Formula, System, Method, Remark, Result
otherwise uncovered (110) surface of In0.5Ga0.5As, "reaction H* + H* → H2(g) (recombinative desorption) at two bonded surface atoms (Ga-H and As-H), A = 1.46 nm² per surface cell", transition-state theory on HSE06-D3(BJ)//r2SCAN+rVV10, r2SCAN+rVV10 missed its lab check on barriers; a higher saddle may lie on the way; one random arrangement of the alloy, "decadic logarithm of the kinetic constant for passing over the barrier, k in s⁻¹, at 400 °C 3.2; decadic logarithm of the kinetic constant for passing over the barrier, k in s⁻¹, at 550 °C 5.0; decadic logarithm of the kinetic constant for passing over the barrier, k in s⁻¹, at 700 °C 6.3"
Co in place of one Ru atom in the top plane of the Ru(10-11) surface, -, BEEF-vdW on rescaled rev-vdW-DF2 geometries, the same calculation in rev-vdW-DF2 missed its lab check on pure metals; reference state: a lower magnetic state may have been missed, energy of the impurity at this site relative to the same kind of site 4.4 Å deep (negative means more stable here) -0.35 eV
cubic diamond (C), "substitutional osmium, charge -1, spin 1/2, about C3v symmetry, nucleus: Os with 12 C at 1.82 to 2.59 Å, part of the defect and with the most spin", DD-PBE0 on HSE06 geometries, "transition-metal guests' couplings missed their lab check; much of the isotropic part may be the PAW potential's error; the PAW potential made test molecules' isotropic parts too large; the orbital term is left out, and may be large; the isotropic part lacks core polarization", ¹⁸⁹Os isotropic hyperfine coupling constant 5.95 MHz
monoclinic HfO2, "silicon–zirconium defect pair (Si_Hf–Zr_Hf), charge -1, spin 1/2, about C1 symmetry, nucleus: Zr with 7 O at 2.09 to 2.22 Å, part of the defect, 3.33 Å from the atom with the most spin", HSE06, the isotropic part is numerically unsure by about 3 MHz; the isotropic part lacks core polarization, ⁹¹Zr Fermi contact term A_iso 2.73 MHz